formula & symmetry & theory & volume [Å³/atom] \\
\hline
MnAuZn$_{3}$ & Cmcm, #63 & r²SCAN & 14.9 \\
Rb3LiCr2O8 & P-3m1 & r²SCAN & 16.2 \\